Computed values

r2SCAN+rVV10 gives the band of the O-H stretch of weakly hydrogen-bonded OH bonded to Si (the higher in wavenumber of 2 such; 2 modes per cell) at the reacting site after the step O-Ru(C5H5)* + HCOOH → O-Ru(O2CH)* + CpH (earlier: RuCp2 binds at O-H and loses Cp as CpH) on α-cristobalite SiO2(101) with 4.9 single silanols per nm² (1.6 nm² cell) (remark: such values missed their lab check in r2SCAN+rVV10; the product may have lower forms) a lower end of the band's harmonic frequency range of 3737 1/cm and a harmonic frequency ω of the band's highest-frequency mode of 3769 1/cm.